{"compound": "SiI2OC(CH3)(CHC(CH3)(O)) adsorbed on Ni/Si-terminated NiSi(111)", "method": "rev-vdW-DF2", "remark": "this method missed its lab check; some starts fell apart, so it may be short-lived", "formation energy relative to CH4(g), H2O(g), SiH4(g), HI(g) and H2(g) [eV]": 0.55}
{"compound": "near-interfacial V_O in an amorphous HfO2/InGa3Zn2O8 bilayer, both layers amorphous", "system": "with the Fermi level at the a-InGa3Zn2O8 VBM and O2 molecules as reference state, 1.7 Å into a-InGa3Zn2O8 from interface 2, bonds to 2 gallium, 1 indium and 1 zinc", "method": "r2SCAN meta-GGA", "remark": "one site in one model; includes a wider rearrangement of the stack; not checked against measurements", "ΔE_f, charge state 0 [eV]": 3.84}
{"compound": "AlCpCl adsorbed on Al-terminated RuAl(100)", "method": "r2SCAN+rVV10//rev-vdW-DF2", "remark": "the same calculation in rev-vdW-DF2 missed its lab check", "E_form using solid Al and CH4, HCl and H2 gases as references [eV]": 4.27}
{"compound": "MoBr2 on Mo(110)", "method": "rev-vdW-DF2", "remark": "this method missed its lab check", "energy of formation from Mo(s), HBr(g) and H2(g) [eV]": -3.22}
{"compound": "C-on-Si substitutional center near the interface of SiO2 with the polar basal planes of 4H-SiC", "system": "3.8 Å into the 4H-SiC from interface 2, the C face, (000-1), of 4H-SiC against SiO2, at a site bonded to 4 C, Fermi level at the VBM of 4H-SiC, against graphite and Si", "method": "HISS", "remark": "one site in one model; its depth differs with its charge; not checked against measurements", "ΔE_f, charge state +1 [eV]": 4.28}
{"compound": "CH2C(CH2)N adsorbate on CoSi2(111), Si-terminated", "method": "rev-vdW-DF2", "remark": "this method missed its lab check", "ΔE_form with CH4, NH3 and H2 gases as the energy reference [eV]": 2.95}
{"compound": "interstitial hydrogen near the interface between amorphous ZrO2 and the underlying amorphous SiO2", "system": "on the a-ZrO2 side, 4.6 Å from interface 1, bonds: 1 O at charge +1, 3 Zr at charge -1, Fermi level at the valence band maximum of a-ZrO2, chemical potential from H2 molecules", "method": "HISS", "remark": "one site in one model; not checked against measurements", "ΔE_f, charge state +1 [eV]": -4.30}
{"compound": "Ti(N(CH3)2)(NH2)(ads) on TiN(100) (N/Ti termination)", "method": "optB88-vdW//rev-vdW-DF2", "remark": "the same calculation in rev-vdW-DF2 missed its lab check", "E_form using solid Ti and CH4, NH3 and H2 gases as references [eV]": -0.35}
{"compound": "C2H5 on Ni(111)", "method": "rev-vdW-DF2", "remark": "this method missed its lab check", "formation energy with CH4(g) and H2(g) as reference states [eV]": 1.07}
{"compound": "N(CH3)2 adsorbed on Mo/N-terminated β-Mo2N(001)", "method": "RPBE//rev-vdW-DF2", "remark": "the same calculation in rev-vdW-DF2 missed its lab check", "ΔE_form with CH4, NH3 and H2 gases as the energy reference [eV]": 2.11}
{"compound": "interstitial O in a-InGaZnO4 at a reduced density of 5.53 g/cm³", "system": "at a site where it rests at charge 0 as a peroxide ion, with O bonded to Zn at 2.00 Å, Ga at 2.05 Å, In at 2.38 Å, and O bonded to Zn at 1.97 Å, Zn at 2.11 Å, Fermi level at the conduction band minimum, against ½O2", "method": "HSE06 hybrid DFT", "remark": "a learned potential made the glass; not checked against measurements, and a related check on crystals missed; one site in one model", "ΔE_f (charge 0) [eV]": 1.00}
{"compound": "Ir(C2H5)(CO)3 on Ir(111)", "method": "RPBE//rev-vdW-DF2", "remark": "the same calculation in rev-vdW-DF2 missed its lab check; a ligand is bound by another atom than usual; some starts fell apart, so it may be short-lived", "E_form using solid Ir and CH4, H2O and H2 gases as references [eV]": 6.53}
{"compound": "interstitial oxygen near the interface between amorphous HfO2 and the underlying amorphous InGaZn4O7", "system": "7.1 Å into the amorphous InGaZn4O7 from interface 1, bonded to 1 In + 1 O + 1 Zn at charge 0, bonded to 1 Ga + 1 In + 1 Zn at charge -2, Fermi level at the VBM of amorphous InGaZn4O7, against O2 molecules", "method": "HSE06 hybrid DFT", "remark": "one site in one model; the defect moves or rebonds away from this site; not checked against measurements", "ΔE_f, charge state -1 [eV]": 2.96}
{"compound": "substitutional nitrogen impurity (N_O) in amorphous In-Ga-Zn-O of composition In:Ga:Zn = 3:2:1", "system": "O site originally coordinated by Ga (1.97 Å) and three In (2.12, 2.19, 2.22 Å), E_F at the CBM, referenced to ½N2 and ½O2", "method": "r2SCAN meta-GGA", "remark": "a learned potential made the glass; not checked against measurements, and a related check on crystals missed; one site in one model", "ΔE_f (charge +1) [eV]": 5.76, "ΔE_f (charge -1) [eV]": 4.42}
{"compound": "substitutional Cl on the O site in amorphous In-Ga-O (In:Ga = 1:2)", "system": "O site with Ga–O = 1.82 Å and In–O = 2.10, 2.21 Å before defect formation, E_F = E_CBM, chemical potentials from ½Cl2 and ½O2", "method": "HSE06 (relaxed in HSE06)", "remark": "a learned potential made the glass; not checked against measurements; one site in one model", "ΔE_f (charge +1) [eV]": 1.49}
{"compound": "CH3C(C)C adsorbed on Ru(10-15)", "method": "RPBE//rev-vdW-DF2", "remark": "the same calculation in rev-vdW-DF2 missed its lab check", "formation energy with CH4(g) and H2(g) as reference states [eV]": 4.79}
{"compound": "SiHN(C(CH3)(NCH3))(CH3) adsorbed on Cu(111)", "method": "optB88-vdW//rev-vdW-DF2", "remark": "the same calculation in rev-vdW-DF2 missed its lab check", "formation energy referenced to gas-phase CH4, NH3, SiH4 and H2 [eV]": 3.29}
{"compound": "F_i in a-In-Ga-Zn-O (In:Ga:Zn = 1:3:6)", "system": "fluoride site in the -1 state, F bound to 2 Ga (1.91, 2.02 Å), E_F at the CB edge, ref. ½F2", "method": "r2SCAN meta-GGA", "remark": "a learned potential made the glass; not checked against measurements; one site in one model", "ΔE_f (charge -1) [eV]": -3.40}
{"compound": "Ta((CH3)3CN)(CH3NCH2)(N(CH3)2)2 adsorbed on Si-terminated TaSi2(10-12)", "method": "rev-vdW-DF2", "remark": "this method missed its lab check", "E_form using solid Ta and CH4, NH3 and H2 gases as references [eV]": 5.65}
{"compound": "substitutional N on the O site in amorphous In-Zn-O (In:Zn = 1:5)", "system": "oxygen position formerly bound to four zinc atoms at 1.95, 1.96, 1.96 and 2.01 Å, Fermi level at the bottom of the conduction band, relative to half a molecule each of N2 and O2", "method": "HSE06 hybrid DFT", "remark": "a learned potential made the glass; not checked against measurements, and a related check on crystals missed; one site in one model", "ΔE_f (charge +1) [eV]": 5.25, "ΔE_f (charge -1) [eV]": 4.03}
{"compound": "Mo(N(CH3)2)2 adsorbed on Si-terminated tetragonal MoSi2(112) precovered with 14.5 Si per nm²", "system": "1.65 nm² cell", "method": "rev-vdW-DF2", "remark": "this method missed its lab check on clean surfaces; the surface itself rearranges; the search may have missed a lower arrangement of the layer", "E_form using solid Mo and CH4, NH3 and H2 gases as references [eV]": 2.82}
{"compound": "cyclic adsorbate cyclo[C(CH2CH3)CH2CH2CHCH] on a Rh(211) slab", "method": "optB88-vdW//rev-vdW-DF2", "remark": "the same calculation in rev-vdW-DF2 missed its lab check", "formation energy with CH4(g) and H2(g) as reference states [eV]": 4.08}
{"compound": "substitutional N on the O site in amorphous Ga-Zn-O (Ga:Zn = 2:1)", "system": "relative to half a molecule each of N2 and O2, electron chemical potential at the CBM, O site originally bonded to Ga at 1.84, 1.86 and 1.87 Å", "method": "HSE06 (relaxed in HSE06)", "remark": "a learned potential made the glass; not checked against measurements, and a related check on crystals missed; one site in one model", "ΔE_f (charge +1) [eV]": 6.13, "ΔE_f (charge 0) [eV]": 4.61, "ΔE_f (charge -1) [eV]": 2.90}
{"compound": "CH on Pt(111)", "method": "optB88-vdW//rev-vdW-DF2", "remark": "the same calculation in rev-vdW-DF2 missed its lab check", "formation energy with CH4(g) and H2(g) as reference states [eV]": 0.64}
{"compound": "CH3NCH on the Si/Ti-terminated C54 TiSi2(131) surface (a < b < c setting)", "method": "RPBE//rev-vdW-DF2", "remark": "the same calculation in rev-vdW-DF2 missed its lab check", "ΔE_form with CH4, NH3 and H2 gases as the energy reference [eV]": 2.38}
{"compound": "CH3N(CH)CH2CN(CH3)CH3 adsorbed on Co(0001)", "method": "RPBE//rev-vdW-DF2", "remark": "the same calculation in rev-vdW-DF2 missed its lab check", "ΔE_form with CH4, NH3 and H2 gases as the energy reference [eV]": 9.36}
{"compound": "fluorine substituting for oxygen in amorphous Ga2O3", "system": "relative to half a molecule each of F2 and O2, electron chemical potential at the CBM, O site originally bonded to Ga at 1.84, 1.84 and 1.91 Å", "method": "HSE06 (relaxed in HSE06)", "remark": "a learned potential made the glass; not checked against measurements; one site in one model; may include the glass's own relaxation; the ion has left its site, so it's more like an interstitial near a neutral vacancy", "ΔE_f (charge -1) [eV]": 0.39}
{"compound": "substitutional nitrogen impurity (N_O) in amorphous In-Ga-Zn-O of composition In:Ga:Zn = 5:1:3", "system": "O site with Ga–O = 1.85 Å and Zn–O = 1.94, 1.95 Å before defect formation, E_F = E_CBM, chemical potentials from ½N2 and ½O2", "method": "HSE06 hybrid DFT", "remark": "a learned potential made the glass; not checked against measurements, and a related check on crystals missed; a single hole may be bound too weakly; one site in one model", "ΔE_f (charge 0) [eV]": 4.37}
{"compound": "substitutional F on the O site in amorphous In-Zn-O (In:Zn = 1:1)", "system": "n-type limit (E_F at the CBM), ½F2 and ½O2 reservoirs, O site with pre-defect bonds Zn–O 1.97, 1.98, 2.02 Å and In–O 2.21 Å", "method": "r2SCAN meta-GGA", "remark": "a learned potential made the glass; not checked against measurements; one site in one model", "ΔE_f (charge +1) [eV]": -1.71}
{"compound": "C2 adsorbed on Al/Ni-terminated NiAl(110)", "method": "optB88-vdW//rev-vdW-DF2", "remark": "the same calculation in rev-vdW-DF2 missed its lab check", "formation energy with CH4(g) and H2(g) as reference states [eV]": 3.68}
{"compound": "Si2 adsorbed on Al-terminated γ-TiAl(110)", "method": "RPBE//rev-vdW-DF2", "remark": "the same calculation in rev-vdW-DF2 missed its lab check", "formation energy with SiH4(g) and H2(g) as reference states [eV]": -0.49}
{"compound": "Sc(acac)2 adsorbed on Sc/Si-terminated ScSi(010) (axes c < a < b)", "system": "acac: acetylacetonate", "method": "r2SCAN+rVV10//rev-vdW-DF2", "remark": "the same calculation in rev-vdW-DF2 missed its lab check; the program warned about an electronic state", "E_form using solid Sc and CH4, H2O and H2 gases as references [eV]": 2.63}